DFT results

* Cu2ZnSnS4 (I-42m): PBEsol+U+SOC (remark: doubtful: it includes the strain energy of another functional's geometry) energy relative to the Pmn21 structure -4.59 meV/atom
* ZnMgO2 (R-3m): LDA (remark: doubtful: it includes the strain energy of another functional's geometry) energy relative to the Pmn21 structure -14.56 meV/atom
* HGaO2 (Pnnm): r2SCAN+rVV10 (remark: doubtful: it includes the strain energy of another functional's geometry) energy relative to the Pmn21 structure 10.75 meV/atom
* Ga2NAs (R3m): MACE-MPA-0 (machine-learned potential) energy relative to the Pmn21 structure 57.54 meV/atom
* GaAlN2 (P3m1): PET-OMat-S (machine-learned potential) energy relative to the Pmn21 structure 3.16 meV/atom
* tetragonal silver gallium sulfide: r²SCAN energy relative to the Pmn21 structure -108.9 meV/atom
* α-tin monoxide (P4/nmm): SevenNet-0 (machine-learned potential) (remark: doubtful: it includes the strain energy of another functional's geometry) energy relative to the Pmn21 structure -74.77 meV/atom
* AlInN2 (P3m1): PET-OMAD-S+D3(BJ) (machine-learned potential) energy relative to the Pmn21 structure 51.00 meV/atom